DFT results

Calculations on Gd₂W₄O₁₅ (space group P2₁/c) with DFT-r2SCAN yield a ΔE_hull of 24 meV/atom, an energy of cohesion of 6.64 eV per atom, a density ρ of 6.24 g/cm^3 and an E_form (SOC) of -2.701 eV per atom. Calculations on mobile holes (h⁺) in ordered In₀.₂₅Ga₁.₇₅O₃ (space group P-1) with r2SCAN with spin–orbit coupling yield a S (600 K, doping 1e+18 cm⁻³) of 806 uV/K, a S (600 K, doping 1e+19 cm⁻³) of 608 uV/K, a S (600 K, doping 1e+20 cm⁻³) of 410 uV/K and a S (600 K, doping 1e+21 cm⁻³) of 212 uV/K. With HSE06 with spin–orbit coupling, we obtain for electrons in Ca2HfO4 (space group Pbam) a maximum PF/τ at 300 K of 3.7 ×10¹⁰ W/(m K² s), a maximum PF/τ at 600 K of 10 ×10¹⁰ W/(m K² s) and a maximum PF/τ at 900 K of 19 ×10¹⁰ W/(m K² s). With DFT-r2SCAN, we obtain for Sr₂LaNbN₄ (space group Pmn2₁) (remark: signs depend on the cell's orientation) a Pockels coefficient r33 of 7.45 pm/V, a Pockels coefficient r23 of -3.38 pm/V, a Pockels coefficient r13 of -2.91 pm/V, a Pockels coefficient r42 of -1.51 pm/V and a Pockels coefficient r51 of -1.38 pm/V. Calculations on Li₂SnTeO₆ (space group Pnn2) with DFT-r2SCAN yield an electron–LO-phonon coupling constant αe of 2.12, an electron polaron binding energy of 140 meV, an effective mass of the electron polaron of 0.68 mₑ, a Fröhlich polaron coupling constant for holes of 5.72 and an average LO phonon energy of 64 meV. With r2SCAN+rVV10, we obtain for ordered CdGe₀.₅Si₀.₅As₂ (space group I-4) an rms atomic displacement of cadmium per Cartesian direction at 298 K of 0.127 Å, an rms atomic displacement of germanium per Cartesian direction at 298 K of 0.095 Å, an rms atomic displacement of silicon per Cartesian direction at 298 K of 0.093 Å and an rms atomic displacement of arsenic per Cartesian direction at 298 K of 0.100 Å. Calculations on ordered CuBSe₁.₅S₀.₅ (space group C2) with DFT-r2SCAN yield a highest phonon frequency ω_max of 657 cm-1, a maximum ωLO(Γ) of 630 cm-1, an average phonon frequency ⟨ω⟩ of 279 cm-1, a first-moment Debye temperature of 534 K, a maximum phonon gap width Δω_max of 157 cm-1 and a ZPE of 51.8 meV/atom. Calculations on C₄H₄MnN₈O₂ (space group P2₁/c) with r2SCAN+rVV10 (remark: without LO-TO splitting) yield a highest optical phonon frequency at Γ of 3246 cm-1. With DFT-HSE06, we obtain for electrons as charge carriers in rhombohedral NdOF a maximum PF/τ at 300 K of 18 ×10¹⁰ W/(m K² s), a maximum PF/τ at 600 K of 33 ×10¹⁰ W/(m K² s) and a maximum PF/τ at 900 K of 44 ×10¹⁰ W/(m K² s). Calculations on HoPtSn (space group P-62m) with DFT-r2SCAN yield a linear thermal expansion coefficient αa at 300 K of 10.0 10⁻⁶/K, an axial thermal expansivity (1/b)(db/dT) at 300 K of 10.0 10⁻⁶/K and a c-axis CTE at 300 K of 12.6 10⁻⁶/K. With r2SCAN+U, we obtain for ZnNiGeO₄ (space group P4₁22) (remark: without LO-TO splitting) a highest optical phonon frequency at Γ of 727 cm-1. With r2SCAN+U, we obtain for Sr4TaVO8 (space group Cmmm) a theoretical minimum direct energy gap of 1.37 eV and a theoretical fundamental gap including spin–orbit effects of 1.27 eV.